{"compound": "gaseous NbF5(NH3)⁻", "system": "doublet, anion of: amminepentafluoroniobium", "method": "ωB97X-D3(BJ)", "shortest Nb–F bond length (central atom to ligand) [Å]": 1.930, "center-to-ligand d_max(Nb–F) [Å]": 1.998, "Nb-N internuclear distance [Å]": 2.343, "smallest fluorine–niobium–fluorine angle [°]": 89, "largest angle subtended at Nb by two F atoms [°]": 174, "minimum bond angle θ(F–Nb–N) [°]": 79}
{"compound": "gaseous NbF4(NCO)", "method": "PBE0-D3(BJ)", "shortest Nb-F bond length (center to ligand) [Å]": 1.838, "longest Nb-F bond length, centre to ligand [Å]": 1.866, "coordination bond length Nb-N, central atom to ligand [Å]": 1.930, "q_IAO of the central Nb [e]": 2.10, "q(Nb) of the central atom from Bader analysis [e]": 3.06}